With r2SCAN+D4, we obtain for delta-gallium(II) selenide (P63mc, no. 186) a shear modulus of elasticity of 19 GPa and a Young's modulus (Y) of 47 GPa.
Calculations on L21 Pd2SnY with r2SCAN meta-GGA yield a shear modulus of elasticity of 21 GPa and a Young's modulus (Y) of 58 GPa.